DFT results

compound  space group  theory  result
Nb-V compound NbV₂  Fd3̄m  r²SCAN  Vzz(Nb) 0.00 ×10²¹ V/m²; Vzz(V) 2.77 ×10²¹ V/m²; V-site field-gradient asymmetry parameter 0.00; absolute value of the nuclear quadrupole coupling constant of vanadium 3.48 MHz; maximum vanadium nuclear quadrupole resonance (NQR) frequency 0.747 MHz
Sc₄CSeS₂  P2/m  r²SCAN  L* value 58; CIELAB a* -7; b* coordinate in CIELAB colour space -5; CIELAB chroma 8
lithium neptunium vanadium oxide LiNpVO₆  P1̄  r²SCAN+U  volume per atom 14.4 Å^3/atom
MgGaVO4  P41  r²SCAN+U  hole effective mass along the c axis 26 m₀
C₆H₅CuOS  P2₁2₁2₁  r²SCAN+rVV10  effective electron mass in the b direction 0.58 m₀; electron effective mass along the a axis 1.3 m₀
Sc-Rh-Al compound Sc₈Rh₂Al  Imm2  r²SCAN  volume per atom 21.0 Å^3/atom
scandium oxide Sc₁₆O₁₅  R3̄m  HSE06  computed band gap 0.00 eV
Ta-Ni-Sn compound TaNi₁₄Sn  P4/mmm  r²SCAN  average atomic basin volume of tantalum from Bader analysis 12.6 Å^3; average atomic basin volume of nickel from Bader analysis 11.1 Å^3; average atomic basin volume of tin from Bader analysis 14.2 Å^3